Computed values

DFT (r2SCAN) run on InGaAsBi (11-20) surface (R3m, rhombohedral), 8.8 Å thick finished: ionisation energy = 4.63 eV
DFT (r2SCAN) run on Al3Cu2 (10-11) surface (R-3m, rhombohedral), 9.8 Å thick (remark: doubtful: it includes the strain energy of another functional's geometry) finished: surface formation energy = 1.17 J/m2
DFT (PBEsol) run on fcc Sn (111) surface, 16.4 Å thick finished: average nearest-neighbor distance = 3.274 Å, film thickness measured between the outermost atomic centers = 13.51 Å, minimum nearest-neighbour distance = 3.240 Å
PET-OMat-S (machine-learned potential) run on Ge3Si5 (Amm2, orthorhombic), neutral H interstitial defect (H_i), 32-atom host supercell, Si-rich regime finished: formation energy E_f = 1.23 eV
MACE-MPA-0 (machine-learned potential) run on Al2GaInPAs3 (Amm2, orthorhombic) finished: Hill shear modulus = 29.88 GPa, VRH Young's modulus = 78.37 GPa, mixing energy relative to Ga2Al2PAs3 and In2Al2PAs3 in the Amm2 structure = 23.71 meV atom⁻¹
DFT (PBE) run on GeSiC2 (R3m), (11-20) surface, 9.5 Å film finished: workfunction = 4.64 eV
DFT (PBEsol) run on ScY (11-20) surface (P-6m2, hexagonal), 10.3 Å thick finished: surface formation energy = 1.18 J/m2
hybrid DFT (HSE06) run on Mg2Al3InS8 (R-3m) (remark: doubtful: it includes the strain energy of another functional's geometry) finished: mixing energy relative to MgIn2S4 and MgAl2S4 in the Fd-3m structure = 13.69 meV atom⁻¹
DFT (PBE) run on La2NiS4 (I4/mmm), (100) surface, 11.7 Å film finished: electronic density of states near the Fermi level (within about 0.2 eV) = 0.570 states/eV per atom, electron spin polarization in an energy window around EF = -47.28 %, largest local magnetic moment (spin contribution) = 0.727 μ_B
DFT-LDA run on BiSb3Se4Te2 (Pm, monoclinic), isolated sheet, 1L finished: ionisation energy = 5.66 eV
DFT-LDA run on PtMnSe4, isolated sheet finished: magnetization M = 0.50 μB per atom
HSE06@PBE run on GaSb, slab cut parallel to the (110) plane, roughly 9 Å in thickness, outermost Sb sites occupied by As finished: calculated band gap Eg = 0.99 eV